DFT results

At the r²SCAN+U level, CsNpF5 (cesium neptunium fluoride) [#15] shows an atomic volume of 27.3 A^3/atom.
According to DFT-r2SCAN, K2O7P2Sn [#14] has a G of 18.1 GPa, a Young's modulus of elasticity of 45.6 GPa, a lateral contraction ratio ν of 0.26, a mass density of 3.20 g/cc, an incompressibility K of 30.4 GPa and a universal anisotropy index A^U of 0.64.
At the r²SCAN+rVV10 level, GaSe2Te [#1] shows a hydrostatic pressure coefficient of the energy gap of -195 meV/GPa, a computed hydrostatic deformation potential of the gap (dE_g/dlnV) of 3.43 eV, a computed volume deformation potential of the minimum direct band gap of 3.15 eV and an incompressibility K of 17.6 GPa.
At the r²SCAN with spin–orbit coupling level, the Y-Mg-Co compound Y2MgCo9 [#160] shows a magnetic anisotropy energy density of 3.11 MJ/m³, a magnetocrystalline energy of 0.37 meV per magnetic atom, a magnetocrystalline anisotropy field μ₀H_A of 8.4 T, a magnetic hardness parameter κ of 2.12, a theoretical maximum energy product of 173 kJ/m³ and a spin magnetization of 0.93 T.
According to DFT-r2SCAN, the Sr-Ag-Sn compound Sr2Ag2Sn [#15] has an Ag–Ag nearest-neighbor distance of 2.79 Å, a closest Ag–Sn contact distance of 2.94 Å and a closest Sr–Ag contact distance of 3.27 Å.
According to DFT-r2SCAN, Zr8Pt3Ag [P4/mmm] has a CIELAB lightness of 82, an a* (CIELAB colour) of 2, a CIELAB b* of 1 and a chroma (C*_ab) of 2.
According to DFT-r2SCAN, HMg2P [#166] has a H-site V_zz of 1.14 ×10²¹ V/m², a hydrogen electric field gradient (EFG) asymmetry parameter of 0.00, an absolute value of the nuclear quadrupole coupling constant of hydrogen of 0.079 MHz and a highest H NQR frequency of 0.059 MHz.
At the r²SCAN+rVV10 level, BiInS3 (bismuth indium sulfide) [#62] shows a B/G of 2.15, a longitudinal speed of sound of 3.48 km/s, a transverse sound velocity of 1.86 km/s, an average sound speed v_avg of 2.08 km/s, a Debye characteristic temperature of 215 K and a κ_L,min of 0.48 W m⁻¹ K⁻¹.
According to DFT-r2SCAN, MgHfRuPt [F-43m] has an imaginary dielectric function ε_2 (interband only) at 3 eV of 12 and an imaginary dielectric function ε_2 (interband only) at 5 eV of 12.
According to r²SCAN+U, CsMoF4 (cesium molybdenum fluoride) [#14] has an atomic volume of 18.2 A^3/atom.
According to r²SCAN shifted to the HSE06 gap, Ba2NdBiO6 [C2/m] has a n (E ∥ b, λ = 589 nm) of 2.08, a refractive index at 589 nm nearly normal to the bc plane of 2.09 and an index of refraction at 589 nm for light polarized 7° from the c-axis of 2.11.
At the DFT-r2SCAN level, HfNbSi2As2 [P4mm] shows a Si–Si nearest-neighbor distance of 2.50 Å, a closest Nb–Si contact distance of 2.69 Å, a closest Nb–As contact distance of 2.71 Å and a closest Hf–As contact distance of 2.72 Å.